DFT results

With ωB97M-V/SMD//B3LYP-D4, we obtain for the Hf(OH)₃-OHf(OH)₃ + HF₂⁻ + NH₄⁺ reaction (aqueous, Hf-O cleavage, HfO₂ cluster model) (3 further explicit waters, etchant at 1 mol/L, its parts already together, a path on which the metal first binds the new group) (remark: this method missed its lab check; the metal has fewer neighbors than in many solids, so may react far more easily than its film; the metal may hold too few waters; ωB97M-V's barriers on metals are below measured ones; forms with a further bridge, which can be much lower, were left out) a free energy of activation ΔG_act (25 °C, max. rise from reactants or any prior minimum) of 52.7 kJ/mol and a log10(k_Eyring/s⁻¹) per bond at 25 °C with 1 mol/L pre-associated etchant of 3.6.